r2SCAN+rVV10 run on Cu(111)/GaSe(0001) [P6₃/mmc] (remark: this method failed a lab check: work of separation) finished: ideal work of separation = 0.643 J/m^2
r2SCAN+rVV10 run on LaPt₂(111)/MgSe₂(100) finished: minimum distance across the interface d_min = 2.56 angstrom, interface dipole Δ = -0.796 eV
r2SCAN+rVV10 run on ScOBr on PtSe2 finished: interface binding energy = 10.8 meV Å⁻², vertical distance between the layers = 3.50 angstrom, interface dipole Δ = -0.0866 eV
r2SCAN+rVV10 run on Ir(111)/ZrH₂(101), coincidence cell 2 finished: ideal work of separation = 4.04 J/m^2, minimum distance across the interface d_min = 1.76 angstrom, work function of the film minus that of the substrate = 1.82 eV